Formula & Case & Theory & Remark & Sr 3d core-level shift with respect to Sr_Hf in the -2 charge state [eV] \\
\hline
m-HfO$_2$ & complex of a carbon-on-oxygen substitution and a strontium-on-hafnium substitution, charge +2, on the O site with 3 Hf at 2.04 to 2.14 Å, atom: Sr with 7 O at 2.27 to 3.00 Å, part of the defect & HSE06 ΔSCF on r2SCAN geometries & such values missed their lab check, which had only other elements & 2.33 \\